| Crystal | Symmetry | Case | Theory | Ionization potential [eV] |
|---|---|---|---|---|
| O2PbSn | P4/nmm, tetragonal | nanosheet, 4 layers | rev-vdW-DF2 | 4.94 |